DFT results

compound  symmetry  method  remark  result
BaAu2SiSe4  I222  r2SCAN  without LO-TO splitting  maximum zone-center phonon frequency (no LO-TO splitting) 410 cm⁻¹
strontium bismuth oxide (SrBi2O6)  P-31m, no. 162  BLYP  doubtful  average electronic part of the relative permittivity 4.777; direction-averaged n(0) 2.186